First-principles data

When an F atom (bonded to 2 Hf of the surface) of reacted NF3 (split into F2N (on N) and F (on Hf)) on aminated monoclinic HfO<sub>2</sub>(001) (bridging NH<sub>2</sub>: 3.8 nm⁻², bridging OH: 3.8 nm⁻²) (surface coverage 0.95 nm⁻²) is calculated with r2SCAN+rVV10 (remark: the surface is metastable, as it has a lower form; other products may be lower), the closest F–Hf contact distance to the surface is 2.10 Å, the d<sub>max</sub>(F–Hf) to the surface is 2.17 Å and the vertical distance above the highest heavy atom of the adsorbate-free surface is -0.2 Å.